Task: estimate the PET-OMat-S (machine-learned potential) result for MnNiZn4Cd2 (space group #123).
Answer: average volume per atom 15.4 Å³/atom

Task: estimate the DFT (r2SCAN) result for Cu2Al (space group #164).
Answer: average volume per atom 12.3 Å³/atom

Task: estimate the DFT (r2SCAN) result for ordered In0.2Al0.8As0.6Sb0.4 (space group #44).
Answer: average volume per atom 26.5 Å³/atom

Q: What does MACE-MPA-0 (machine-learned potential) give for Co3Si2 (space group #12)?
A: The average volume per atom is 11.6 Å³/atom.